Task: estimate the ωB97M-V/C-PCM//B3LYP-D4 result for the aqueous cleavage of the Si-H bond of Si-H on the dimer of a nine-atom cage cut from Si(100) and capped with H (a cluster model of silicon) by HF2⁻ with NH4⁺ (3 more waters included explicitly, 1 mol dm⁻³ etchant with its components already associated, proceeds associatively) (remark: this method missed its lab check).
Answer: ΔG(separated reactants → reactant complex) at 25 °C 35.8 kJ/mol, Gibbs free energy of the intermediate (adduct) relative to the separated reactants at 25 °C 71.9 kJ/mol, relative Gibbs energy of TS2 (Si-H cleavage and H transfer, 25 °C, separated reactants = 0) 121.8 kJ/mol and ΔG of the product complex vs. separated reactants (25 °C) 5.3 kJ/mol

Task: estimate the ωB97M-V/C-PCM//B3LYP-D4 result for the reaction of H3O⁺(aq) with the MoO3 model cluster MoO2(OH)-OMoO2OH that hydrolyzes the Mo–O bond (4 additional explicit water molecules, 1 M etchant, hydrolysis) (remark: this method missed its lab check; includes the metal's uptake of water; the metal may hold too few waters; forms with a further bridge, which can be much lower, were left out).
Answer: ΔG(separated reactants → reactant complex) at 25 °C -7.4 kJ/mol, Gibbs energy of activation Δ‡G from separated reactants (molybdenum–oxygen bond cleavage, T = 25 °C) 23.9 kJ/mol and ΔG of the product complex vs. separated reactants (25 °C) 18.1 kJ/mol

Task: estimate the r2SCAN-D4/SMD//B3LYP-D4 result for Si–N bond cleavage in SiF3-N(SiH3)2 (silicon nitride cluster model) via acid hydrolysis with aqueous H3O⁺ (no additional explicit H2O molecules, 1 mol/L etchant, associative route) (remark: this method missed its lab check; with so few waters the separated reactants lie too high, so the etchant seems too reactive).
Answer: ΔG(separated reactants → reactant complex) at 25 °C 30.2 kJ/mol, first transition-state free energy referenced to the reactants at infinite separation (silicon–oxygen bond formation, 25 °C) 51.0 kJ/mol, Gibbs free energy of the intermediate (adduct) relative to the separated reactants at 25 °C 16.6 kJ/mol, free energy of the second transition state (Si–N bond breaking and hydrogen transfer) with respect to the isolated reactants at 25 °C 90.0 kJ/mol and ΔG of the product complex vs. separated reactants (25 °C) -45.6 kJ/mol

Task: estimate the LC-ωPBE-D3(BJ)/SMD//B3LYP-D4 result for the aqueous cleavage of the Si-O bond of Si(OH)3-OB(OH)3⁻ (a cluster model of borosilicate glass) by H3PO4 with H3O⁺ (3 further explicit waters, etchant at 1 mol/L, its parts already together, associative path) (remark: this method missed its lab check).
Answer: ΔG(separated reactants → reactant complex) at 25 °C -37.8 kJ/mol, first transition-state free energy referenced to the reactants at infinite separation (silicon–oxygen bond formation, 25 °C) 20.5 kJ/mol, Gibbs free energy of the first intermediate (adduct) relative to the separated reactants at 25 °C 9.5 kJ/mol, ΔG(separated reactants → TS2) at 25 °C (H transfer) 17.2 kJ/mol, second-intermediate free energy referenced to the free reactants (adduct, 25 °C) 12.7 kJ/mol and Gibbs free energy of TS3 (Si-O bond cleavage) relative to the separated reactants at 25 °C 16.1 kJ/mol

Q: What does LC-ωPBE-D3(BJ)/SMD//B3LYP-D4 give for HF-assisted hydrolysis of the Si–O bond in the SiO2 cluster model Si(OSiH3)3-OH in aqueous solution (associative attack at 1 molar etchant, with 3 more water molecules included explicitly) (remark: this method missed its lab check)?
A: The ΔG(separated reactants → reactant complex) at 25 °C is 22.6 kJ/mol, the free energy of TS1 with respect to the isolated reactants at 25 °C (Si–O formation with 3 H transfers) is 82.9 kJ/mol, the Gibbs free energy of the intermediate (adduct) relative to the separated reactants at 25 °C is 65.3 kJ/mol, the ΔG‡(TS2) with respect to the separated reactants for Si–O bond scission at 25 °C is 70.4 kJ/mol and the ΔG of the product complex vs. separated reactants (25 °C) is 29.6 kJ/mol.

Task: estimate the PBE0-D3(BJ)/SMD//B3LYP-D4 result for the aqueous oxidation of the Si-Si bond of Si(OH)2-Si on an edge of a ten-atom cage cut from silicon and capped with H, as on a (100) face (a cluster model of silicon) by H2O2 with HCl (3 further explicit waters, etchant at 1 mol/L, its parts already together, multistep oxidation) (remark: this method missed its lab check).
Answer: ΔG(separated reactants → reactant complex) at 25 °C 4.8 kJ/mol, G_rel of the Si–O bond-forming, H-transfer transition state TS1 (25 °C, zero at separated reactants) 62.6 kJ/mol, Gibbs free energy of the first intermediate (adduct) relative to the separated reactants at 25 °C 52.9 kJ/mol, second-intermediate free energy referenced to the free reactants (adduct, 25 °C) 66.0 kJ/mol, Gibbs energy of the third transition state relative to the separated reactants (Si-O forming, Si-Si breaking, O-O breaking and H transfer, 25 °C) 82.0 kJ/mol and ΔG of the product complex vs. separated reactants (25 °C) -492.4 kJ/mol

Q: What does ωB97M-V/C-PCM//B3LYP-D4 give for Si-O bond breaking by F⁻(aq) in SiO2 modeled as a Si(OSiH3)(OH)2-OSiH3 cluster (no additional explicit H2O molecules, 1 mol/L etchant, associative route) (remark: this method missed its lab check; with so few waters the separated reactants lie too high, so the etchant seems too reactive)?
A: The ΔG(separated reactants → reactant complex) at 25 °C is -38.3 kJ/mol, the first transition-state free energy referenced to the reactants at infinite separation (silicon–fluorine bond formation, 25 °C) is -25.2 kJ/mol, the Gibbs free energy of the intermediate (adduct) relative to the separated reactants at 25 °C is -49.3 kJ/mol, the ΔG‡(TS2) with respect to the separated reactants for Si–O bond scission at 25 °C is -9.5 kJ/mol and the ΔG of the product complex vs. separated reactants (25 °C) is -25.8 kJ/mol.

Q: What does LC-ωPBE-D3(BJ)/SMD//B3LYP-D4 give for H3PO4 attack on a TaO(OH)2-OTaO(OH)2 cluster representing Ta2O5 with Ta–O bond rupture in aqueous medium (no added explicit water, 1 mol L⁻¹ etchant, pathway initiated by coordination of the incoming group at the metal) (remark: this method missed its lab check; includes the metal's uptake of water; the metal may hold too few waters; forms with a further bridge, which can be much lower, were left out)?
A: The ΔG(separated reactants → reactant complex) at 25 °C is -16.6 kJ/mol, the first transition-state free energy referenced to the reactants at infinite separation (tantalum–oxygen bond formation, 25 °C) is -14.5 kJ/mol, the free-energy difference at 25 °C (first intermediate, with the bond intact and a non-water entering group attached to the metal, minus separated reactants) is -58.7 kJ/mol, the free energy of the second transition state (formation of the Ta–O bond) relative to the isolated reactants at 25 °C is -46.6 kJ/mol, the ΔG of the second intermediate vs. separated reactants (bond intact, new ligand other than H2O on the metal, 25 °C) is -84.8 kJ/mol and the Gibbs free energy of TS3 (Ta-O bond cleavage) relative to the separated reactants at 25 °C is -17.3 kJ/mol.